{"formula": "tetragonal P42/nmc Hf0.5Zr0.5O2 with Lu substituting 6.25% of the cation sites and charge-compensating vacancies on 1.56% of the O sites", "case": "on a (001) polar-phase template at +2% epitaxial strain, in its own energetically favored orientation, one Hf15Zr15Lu2O63 quasirandom configuration", "xc": "r²SCAN+rVV10", "remark": "the tetragonal cell is distorted, and is tetragonal only on average", "density [g/cm^3]": 7.990, "effective polar-mode frequency [cm^-1]": 346}
{"formula": "elementary step CH3C* → CH3* + C* on C54-TiSi2(131) with Si/Ti termination (indexed with a < b < c)", "xc": "rev-vdW-DF2", "remark": "the surface itself rearranges", "TS bond distance of the cleaving C–C bond [angstrom]": 2.23, "ν‡ (magnitude of the imaginary frequency, fixed slab) [cm^-1]": 375, "net Bader charge on the adsorbate in the activated complex [e]": -2.15, "ZPE difference between transition state and initial state [eV]": -0.10}
{"formula": "amorphous In-Zn oxide (In:Zn = 1:1)", "case": "Zn atom (neighbours O at 1.97, 1.99, 2.13 and 2.17 Å; H at 1.76 Å; nearest metal Zn at 2.92 Å; 1.76 Å from the defect) at interstitial H (charge 0; as H on metal; nearest metals Zn at 1.7 Å, Zn at 1.8 Å, In at 3.0 Å, In at 3.1 Å and Zn at 3.2 Å)", "xc": "r2SCAN", "remark": "a learned potential made the glass; the structure isn't a minimum in HSE06; this form is never the stable one in HSE06", "spin-up minus spin-down s-electron count in the atomic PAW sphere [electrons]": -0.005, "p-orbital spin population in the atom's PAW sphere [electrons]": 0.025, "l = 2 spin population in the atom's PAW augmentation sphere [electrons]": 0.051}
{"formula": "SiHI* dissociation to SiH* + I* on the NiSi(111) surface exposing both Ni and Si", "xc": "rev-vdW-DF2", "remark": "not checked against measurements", "reaction energy E_rxn, non-interacting separate adsorbates [eV]": -0.93}
{"formula": "α-cristobalite SiO2(101) surface with 4.9 single silanol groups per nm²", "case": "N atom (in C8H19HfN2; bonded to 2 C and Hf) of the adsorbed product of the step O-Hf(NEt2)3* → O-Hf(NEt2)(NEtCHMe)* + HNEt2 (earlier: Hf(NEt2)4 binds at O-H and loses NEt2 as HNEt2), surface concentration Γ = 0.61 nm⁻²", "xc": "PBEsol ΔSCF on r²SCAN+rVV10 geometries", "remark": "its lab check passed, but had no case like this; the product may have lower forms", "nitrogen 1s ionisation energy referred to the adsorbate-free surface's vacuum level after calibration against a single measured line [eV]": 402.57}
{"formula": "amorphous form of InGaZnO4", "case": "O atom (neighbours Ga at 1.80 Å (which has 4 O), Zn at 1.86 Å (4 O), In at 2.18 Å (6 O); 2.37 Å from the defect) at interstitial H (charge 0; as H on metal; nearest metals Zn at 1.9 Å, In at 2.7 Å, Ga at 2.9 Å, Ga at 3.2 Å and In at 3.2 Å)", "xc": "r2SCAN", "remark": "a learned potential made the glass; the structure isn't a minimum in HSE06; this form is never the stable one in HSE06", "spin-up minus spin-down s-electron count in the atomic PAW sphere [electrons]": 0.005, "p-orbital spin population in the atom's PAW sphere [electrons]": 0.123}
{"formula": "bare cubic TaN(100), distorted", "case": "reaction MoO2Cl2 → MoOCl2* + O*, cell footprint 1.54 nm², gas pressure set to 10 Pa", "xc": "transition-state theory on optB88-vdW//r²SCAN+rVV10", "remark": "r2SCAN+rVV10 missed its lab check on sticking probabilities; a higher saddle may lie on the way; its electronic state is in doubt; other bonds change too; the ideal slab's distortion is peculiar to this cell; the saddle may be that of another motion; with estimated vibrations", "log10 of the surface reaction rate constant relative to the adsorbed state, k in s⁻¹, T = 250 °C": 1.4}
{"formula": "adlayer of atomic O on Ni-terminated δ-Ni2Si(100) (axes b < a < c)", "case": "slab area 1.05 × 10⁻¹⁴ cm² per cell", "xc": "rev-vdW-DF2", "remark": "not checked against measurements; the surface itself rearranges", "adsorbate formation energy averaged over the layer, 7.6 nm⁻², with the chemical potential set by O2(g) [eV]": -2.50, "adsorbate formation energy averaged over the layer, 9.6 nm⁻², with the chemical potential set by O2(g) [eV]": -2.46}
{"formula": "NH2- and NH-covered beta-phase Si3N4(0001) (6.0 and 6.0 per nm², respectively)", "case": "intact adsorbed HfBr4, surface concentration Γ = 0.67 nm⁻²", "xc": "r²SCAN on r²SCAN+rVV10 geometries", "adsorption-induced vacuum level shift ΔE_vac (relative to the surface without adsorbate) [eV]": 1.43}
{"formula": "wurtzite zinc monoxide", "sg": "P63mc, hexagonal", "case": "defect pair of a Li substitutional on Zn and a vacant Zn site (Li_Zn–Va_Zn), charge -2, spin 1/2, about C1 symmetry, nucleus: Zn with 4 O at 1.94 to 1.99 Å, 3.48 Å from the atom with the most spin", "xc": "HSE06", "eQV_zz/h (⁶⁷Zn) [MHz]": -7.27, "quadrupolar asymmetry parameter ηQ": 0.39, "integrated spin magnetization in the atom's Voronoi volume [electrons]": -0.001}
{"formula": "amorphous In-Ga-Zn oxide (In:Ga:Zn = 2:1:1)", "case": "O atom (bonded to 2 In and 2 Zn; 2.49 Å from the defect) at an O vacancy holding one H (charge -1; as H on metal; the missing O was bonded to 1 In, 1 Ga and 2 Zn; nearest metals In at 1.8 Å, Zn at 2.0 Å, Zn at 2.3 Å, Ga at 2.7 Å and Ga at 3.5 Å)", "xc": "r2SCAN", "remark": "not checked against measurements; a learned potential made the glass; it may ionize in a larger cell; metals trap two of the electrons, and in HSE06 such forms are almost never as stable as charge +1; without the cell's charged background, about 0.2 eV higher per unit of positive charge; with the core hole its sign may differ", "O 1s BE shift (initial state only) vs. mean O BE of the defect-free film [eV]": 0.34, "initial-state ΔBE(O 1s) vs. the same atom without the defect [eV]": 0.25}
{"formula": "first transition state in the aqueous oxidation of the Si-Si bond of SiH2(OH)-Si(OH)3 (a cluster model of silicon) by HO2⁻", "case": "3 further explicit waters, etchant at 1 mol/L, multistep oxidation; at this point: Si-O forms and H transfer", "xc": "ωB97M-V/SMD//B3LYP-D4", "Si-Si WBO (bond to leaving group)": 0.87, "IAO charge on the central Si atom [e]": 0.76, "leaving-silicon IAO charge [e]": 1.49, "Si-O Wiberg bond order (forming bond)": 0.15}
{"formula": "otherwise H-covered Ge(001)-2×1", "case": "reaction SiH2* → Si* + H2(g) (elimination from an adsorbed fragment; the group's H leaves with one of its own H atoms) bridging the two atoms of one dimer (Ge and Ge), 2.56 nm² cell", "xc": "rev-vdW-DF2//r²SCAN+rVV10", "remark": "not checked against measurements", "reaction energy ΔEr to the isolated products [eV]": 1.14, "reaction energy ΔE before by-product desorption, products adsorbed [eV]": 1.11, "desorption energy E_des (gaseous product) [eV]": 0.03}
{"formula": "PCl2⁺ → PCl⁺ + Cl (gas phase)", "xc": "ωB97M-V//ωB97X-D3(BJ)", "remark": "not checked against measurements", "dissociation energy D_0 [eV]": 3.93}
{"formula": "gaseous Re(O)H", "case": "name: hydridooxorhenium", "xc": "B2GP-PLYP-D3(BJ)//ωB97X-D3(BJ)", "remark": "a ground state's spin is unsure", "ΔEel(triplet → quintet) [eV]": 0.13}
{"formula": "two H at a single O vacancy site in amorphous Ga Zn oxide with Ga and Zn in the atomic ratio 5:1", "case": "site-averaged, Fermi level at the conduction band minimum (n-type limit), ½O2 and ½H2 references", "xc": "DD-PBE0", "remark": "a learned potential made the glass; not checked against measurements", "E_f (q = +2) [eV]": 5.42, "E_f (q = 0) [eV]": 4.09}